tetragonal WTaTi2N2 (space group P4mm) / GGA-PBEsol / density of states within about 0.2 eV of the Fermi level 0.780 states/eV per atom / shear modulus (Hill average) 114.6 GPa / Young's modulus (Hill average) 296.5 GPa / elastic constant C11 435.5 GPa / elastic constant C12 187.8 GPa / elastic constant C13 166.7 GPa
Ca6N2AsP (space group Pmn21) / rev-vdW-DF2 (remark: doubtful: it includes the strain energy of another functional's geometry) / formation energy -1.21 eV per atom
SbSe3 (space group P4/mmm), (100) surface, 8.7 Å film / GGA-PBEsol / work function 4.54 eV
trigonal CuAgI2(11-20) surface (space group P3m1), 4.3 Å thick film / GGA-PBE / calculated smallest direct gap 2.689 eV
cubic AgBa2Sb(110) surface (space group Fm-3m), 11.6 Å thick film / PBE0@PBE / electron affinity 2.17 eV
tetragonal GaRbF4(100) surface (space group I-4m2), 3.7 Å thick film / GGA-PBE / electron affinity 2.97 eV
monoclinic TiZrHf2S8 (space group P2/m), sheet, 2-layer stack / r2SCAN+D3(BJ) / mean distance to the nearest neighbour 2.496 Å / height between the outermost atoms 8.800 Å / mean spacing of the layers 5.845 Å
YSc2N3 (space group P-3m1), (10-10) surface, 5.6 Å film / DFT-LDA / mean distance to the nearest neighbour 2.009 Å / distance between the film's outermost nuclei 4.127 Å / shortest distance between two atoms 1.964 Å